DFT results

According to PBEsol ΔSCF on r2SCAN+rVV10 geometries, an N atom (bonded to 2 C and Ta; N-C 1.45 to 1.46 Å, N-Ta 1.98 Å) of intact adsorbed Ta(NMe2)5 on bare CoSi2(111), ending in a Si-Co-Si trilayer (coverage 0.91 per nm²) (remark: not checked against measurements; at best metastable, as a reacted form is lower; the hole is probably overscreened in this small cell; a charge-transfer final state, so the main line may lie higher) has a core-level N 1s binding-energy shift (relative to N bonded to 2 C and Ta in gaseous Ta(NMe2)5, a mean over 5 such atoms, after adding the adsorbate-free surface's work function) of 1.43 eV. At the all-electron r2SCAN ΔSCF on r2SCAN+rVV10 geometries level, an N atom (bonded to 2 H and N; one of 2 alike) of gaseous hydrazine (N2H4) (isolated molecule) shows a N 1s core-level shift with respect to N bound to 3 H atoms in gaseous NH₃ of 0.43 eV. At the PBEsol ΔSCF on r2SCAN+rVV10 geometries level, an N atom (bonded to 2 C and Hf, and to Zn of the surface) of intact adsorbed HfCp(NMe2)3 on bare amorphous InGaZnO4 (coverage 0.86 per nm²) (remark: not checked against measurements; one small patch, and a learned potential made the glass) shows a N 1s CLS referenced to N bonded to 2 C and Hf in free CpHf(NMe2)3, average of 3 like atoms of 1.31 eV. At the r2SCAN ΔSCF on r2SCAN+rVV10 geometries level, an N atom (in NH2; bonded to 2 H, and to Ti of the surface; accepting an H bond from O) of the adsorbed product of the step NH3 → NH2* + H* (NH3 dissociates at a bond to H) on bare rutile-phase TiO₂ (110) substrate (coverage 0.87 per nm²) (remark: not checked against measurements; the product may have lower forms) shows a N 1s core-level shift with respect to N bound to 3 H atoms in gaseous NH₃ of -2.00 eV, a N 1s CLS in the initial-state approximation, relative to N bonded to 3 H in an isolated NH₃ molecule of 1.32 eV and a final-state effect on the N 1s core-electron binding energy shift from N bonded to 3 H in gaseous NH₃ of -3.32 eV. According to PBEsol ΔSCF on r2SCAN+rVV10 geometries, an N atom (in C12H31GaN3; bonded to 2 C and Ga) of reacted Ga(NEt2)3 (turned into C12H31GaN3 (with H from the slab, on O)) on α-cristobalite SiO₂(101) surface with 4.9 single silanol groups per nm² (coverage 0.61 per nm²) (remark: not checked against measurements; other products may be lower) has a core-level N 1s binding-energy shift (relative to N bonded to 2 C and Ga in gaseous Ga(NEt2)3) of -0.06 eV. According to r2SCAN ΔSCF, N on C's site next to Ti on Si's site in 4H-SiC in P63mc (4H polytype, charge +1, on the C site with 4 Si at 1.88 to 1.90 Å and the Si site with 4 C at 1.88 to 1.89 Å, atom: N with 3 Si at 1.86 to 1.87 Å and 1 Ti at 2.03 Å, part of the defect) (remark: such values missed their lab check) has a ΔE_B(N 1s) relative to N_C (q = +1) of -0.50 eV, an initial-state contribution to the N 1s core-level shift relative to substitutional N on the C site in charge state +1 of -0.53 eV and a final-state contribution to the N 1s core-level shift relative to N on the C site in charge state +1 of 0.03 eV. According to r2SCAN ΔSCF on r2SCAN+rVV10 geometries, an N atom (in C6H18N3Ti; bonded to 2 C and Ti) of the adsorbed product of the step Ti(NMe2)4 → Ti(NMe2)3* + NMe2* on bare Pd(111) (coverage 0.95 per nm²) (remark: not checked against measurements; the product may have lower forms) has a N 1s binding energy shift with respect to N bound to 2 C and one Ti in gas-phase TDMAT (work function of the adsorbate-free surface added) of 0.21 eV, an initial-state part of the N 1s shift (relative to N bonded to 2 C and Ti in gaseous Ti(NMe2)4, after adding the adsorbate-free surface's work function) of 2.07 eV and a final-state (screening) part of the N 1s shift (relative to N bonded to 2 C and Ti in gaseous Ti(NMe2)4, after adding the adsorbate-free surface's work function) of -1.86 eV. At the PBEsol ΔSCF on r2SCAN geometries level, a Sc atom occupying a Si lattice site in sinoite (Si₂N₂O) (charge -1, atom: N with 2 Si at 1.66 Å and 1 Sc at 2.00 Å, 2.0 Å from the defect) (remark: such values missed their lab check) shows a N 1s core-level shift relative to the perfect crystal of -1.93 eV. At the PBEsol ΔSCF on r2SCAN+rVV10 geometries level, an N atom (in C10H31N5Ta, which has no bond to the surface; bonded to 2 C and Ta; one of 4 alike) of reacted Ta(NMe2)5 (turned into C10H31N5Ta (with H from the slab, with no bond to the surface)) on β-Si₃N₄(0001) termination carrying 6.0 OH + 6.0 NH per nm² (coverage 0.67 per nm²) (remark: not checked against measurements; the surface is metastable, as it has a lower form; other products may be lower) shows a shift of the N 1s binding energy relative to N bonded to 2 C and Ta in gaseous Ta(NMe2)5, mean over 5 alike atoms of 1.53 eV. According to r2SCAN ΔSCF on r2SCAN+rVV10 geometries, an N atom (in H3N2; bonded to 2 H and N, and to Ni of the surface) of the adsorbed product of the step N2H4 → NHNH2* + H* (N2H4 dissociates at a bond to H) on clean Ni(111) (coverage 1.20 per nm²) (remark: not checked against measurements; the product may have lower forms) has a N 1s CLS (reference: N bonded to 2 H and N in N₂H₄ gas, adsorbate-free surface WF added) of -0.67 eV, a N 1s core-level shift in the initial-state approximation (referenced to N bonded to 2 H and N in gas-phase N₂H₄, with the pre-adsorption work function added) of 2.89 eV and a N 1s binding-energy shift due to final-state screening (relative to N with bonds to 2 H and N in N₂H₄ vapour, after adding the adsorbate-free surface's work function) of -3.56 eV. According to r2SCAN ΔSCF on r2SCAN+rVV10 geometries, an N atom (in C6H18HfN3; bonded to 2 C and Hf; one of 3 alike) of the adsorbed product of the step N-H* + Hf(NMe2)4 → N-Hf(NMe2)3* + HNMe2 on GaN(10-10) fully covered with Ga-NH₂ and N-H groups (one NH₂ per top Ga, one H per top N) (coverage 1.01 per nm²) (remark: not checked against measurements; the product may have lower forms) has a N 1s XPS peak shift in binding energy, with N bonded to 2 C and one Hf in vapor-phase Hf(NMe2)4 set to zero of -1.53 eV, a N 1s core-level shift in the initial-state approximation, referenced to N bonded to 2 C and Hf in gas-phase Hf[N(CH3)2]4 of -0.52 eV and a final-state contribution to the N 1s binding energy shift relative to N bonded to 2 C and Hf in gas-phase Hf(NMe2)4 of -1.01 eV. According to r2SCAN ΔSCF on r2SCAN+rVV10 geometries, an N atom (in H3N2; bonded to H and N, and to Ge of the surface) of the adsorbed product of the step N2H4 → NHNH2* + H* (N2H4 dissociates at a bond to H) on bare Ge(100) p(2×2) surface with tilted dimers (coverage 0.78 per nm²) (remark: not checked against measurements; the product may have lower forms) has a N 1s binding energy shift relative to N bonded to 2 H and N in gas-phase N₂H₄ of -1.87 eV, an initial-state N 1s binding energy shift with respect to N bound to 2 H and another N in gaseous N₂H₄ of 1.45 eV and a core-hole screening contribution to the N 1s binding energy shift with respect to N bound to 2 H and another N in gaseous N₂H₄ of -3.32 eV. According to r2SCAN ΔSCF on HSE06 geometries, an N atom (bonded to 1 H at 1.01 Å and 3 Ga at 1.95 to 1.97 Å; bonded to the added H; 1.2 Å into the GaN from the interface at the Ga face (0001) of GaN) at interstitial H (charge +1; 2.2 Å into the GaN from the interface at the Ga face (0001) of GaN) in a stack of Al₂O₃ on (0001)-oriented GaN (remark: atoms' shifts narrowly missed their lab check; one small model of the interface; the glass has partly ordered) has a N 1s binding energy shift referenced to the average in the interior of defect-free GaN of 1.31 eV. According to r2SCAN ΔSCF on r2SCAN+rVV10 geometries, an N atom (bonded to 2 C and Hf, and to Pt of the surface; one of 3 alike) of intact adsorbed HfCp(NMe2)3 on clean Pt(111) (coverage 0.94 per nm²) (remark: not checked against measurements) has a core-level N 1s binding-energy shift (relative to N bonded to 2 C and Hf in gaseous HfCp(NMe2)3, a mean over 3 such atoms, after adding the adsorbate-free surface's work function) of 1.67 eV, an initial-state part of the N 1s shift (relative to N bonded to 2 C and Hf in gaseous HfCp(NMe2)3, a mean over 3 such atoms, after adding the adsorbate-free surface's work function) of 4.20 eV and a final-state (screening) part of the N 1s shift (relative to N bonded to 2 C and Hf in gaseous HfCp(NMe2)3, a mean over 3 such atoms, after adding the adsorbate-free surface's work function) of -2.53 eV. According to PBEsol ΔSCF on r2SCAN+rVV10 geometries, an N atom (in C4H12N2Si; bonded to 2 C and Si) of reacted SiH2(NMe2)2 (split into C4H12N2Si (on Ir and O), H (on O) and H (on Ir)) on Ir(111)-(2×2) with 0.25 ML of O in fcc sites (coverage 0.98 per nm²) (remark: not checked against measurements; other products may be lower) has a core-level N 1s binding-energy shift (relative to N bonded to 2 C and Si in gaseous SiH2(NMe2)2, after adding the adsorbate-free surface's work function) of -0.02 eV. According to HSE06 ΔSCF on r2SCAN+rVV10 geometries, an N atom (bonded to H, C and N; donating an H bond to O) of intact adsorbed 1,2,4-triazole on hydroxylated monoclinic ZrO2(-111), with 4.5 bridging OH per nm² (coverage 0.75 per nm²) (remark: not checked against measurements) has a core-level N 1s binding-energy shift (relative to N bonded to H, C and N in gaseous triazole) of -1.39 eV. At the HSE06 ΔSCF level, an N atom (bonded to 3 Si at 1.75 to 1.86 Å; 3.3 Å from the defect's centre; 2.8 Å into the amorphous Si3N4 from the interface at the N face (000-1) of GaN) at interstitial H (charge +1; 0.2 Å into the amorphous Si3N4 from the interface at the N face (000-1) of GaN) in a stack of Si3N4 on the polar faces of GaN (remark: atoms' shifts narrowly missed their lab check; one small model of the interface) shows a N 1s BE shift vs. the same atom without the defect of 0.32 eV. According to PBEsol ΔSCF on r2SCAN+rVV10 geometries, an N atom (in C12H29N3Ta; bonded to 2 C and Ta) of the adsorbed product of the step O-H* + Ta(NtBu)(NEt2)3 → O-Ta(NtBu)(NEt2)2* + HNEt2 on hydroxylated monoclinic HfO2(001), with 7.6 bridging OH per nm² (coverage 0.95 per nm²) (remark: not checked against measurements; the product may have lower forms) has a N 1s XPS binding-energy shift relative to the N with 2 C neighbours and one Ta neighbour in gas-phase Ta(NtBu)(NEt2)3 of -0.26 eV. According to RPBE ΔSCF on r2SCAN+rVV10 geometries, an N atom (in C8H20N2Si; bonded to 2 C and Si) of reacted SiH2(NEt2)2 (split into C8H20N2Si (on O and Ru) and 2 × H (on Ru)) on Ru(0001)-(2×2) with 0.25 ML of O in hcp sites (coverage 0.57 per nm²) (remark: not checked against measurements; other products may be lower) has a core-level N 1s binding-energy shift (relative to N bonded to 2 C and Si in gaseous SiH2(NEt2)2, after adding the adsorbate-free surface's work function) of -0.59 eV. At the r2SCAN ΔSCF on r2SCAN+rVV10 geometries level, an N atom (in N2, which has no bond to the surface; bonded to N; one of 2 alike) of reacted N2O (split into N2 (with no bond to the surface) and O (on P)) on bare InP(110) (coverage 0.68 per nm²) (remark: not checked against measurements; other products may be lower; less sure, as electrons probably drifted into a level that the hole pulls down; a charge-transfer final state, so the main line may lie higher) shows a N 1s BE shift (reference: N attached to N in N₂O vapor) of -2.40 eV and a final-state effect on the nitrogen 1s core-level shift from nitrogen bonded to another N atom in an isolated N₂O molecule of -3.10 eV. According to HSE06 ΔSCF on r2SCAN+rVV10 geometries, an N atom (in C6H16HfN2; bonded to 2 C and Hf; one of 2 alike) of the adsorbed product of the step O-H* + O-Hf(NEtMe)3* → (O)2Hf(NEtMe)2* + HNEtMe (earlier: Hf(NEtMe)4 binds at O-H and loses NEtMe as HNEtMe) on a-Ta₂O₅ (4.7 OH/nm²) (coverage 0.79 per nm²) (remark: not checked against measurements; one small patch, and a learned potential made the glass; the surface is metastable, as it has a lower form; the product may have lower forms) has a nitrogen 1s core-level shift (CLS) from the N site with 2 C and one Hf as nearest neighbours in an isolated Hf(NEtMe)4 molecule of -0.35 eV. At the PBEsol ΔSCF on r2SCAN geometries level, a complex of a Cu atom occupying a Ga lattice site and a N atom occupying an As lattice site in GaAs (charge -2, atom: N with 3 Ga at 1.99 Å and 1 Cu at 2.10 Å, part of the defect) (remark: such values missed their lab check; one k-point can split like atoms by about 0.3 eV) shows a ΔE_B(N 1s) relative to N_As (q = 0) of -0.82 eV. At the HSE06 ΔSCF on r2SCAN+rVV10 geometries level, an N atom (bonded to 2 C and W, and to Al of the surface) of intact adsorbed W(NtBu)2(NMe2)2 on a-Al₂O₃ (7.2 OH/nm²) (coverage 0.45 per nm²) (remark: not checked against measurements; one small patch, and a learned potential made the glass; the surface is metastable, as it has a lower form; at best metastable, as a reacted form is lower) shows a core-level N 1s binding-energy shift relative to N bonded to 2 C and W in gaseous W(NtBu)2(NMe2)2 of 0.28 eV. At the r2SCAN ΔSCF on r2SCAN+rVV10 geometries level, an N atom (in C8H24N4Ta; bonded to 2 C and Ta, and to Rh of the surface; one of 2 alike) of reacted Ta(NMe2)5 (split into C8H24N4Ta (on Rh) and C2H6N (on Rh)) on bare Rh(111) (coverage 1.01 per nm²) (remark: not checked against measurements; other products may be lower) shows a core-level N 1s binding-energy shift (relative to N bonded to 2 C and Ta in gaseous Ta(NMe2)5, a mean over 5 such atoms, after adding the adsorbate-free surface's work function) of 0.64 eV, an initial-state part of the N 1s shift (relative to N bonded to 2 C and Ta in gaseous Ta(NMe2)5, a mean over 5 such atoms, after adding the adsorbate-free surface's work function) of 2.97 eV and a final-state (screening) part of the N 1s shift (relative to N bonded to 2 C and Ta in gaseous Ta(NMe2)5, a mean over 5 such atoms, after adding the adsorbate-free surface's work function) of -2.33 eV.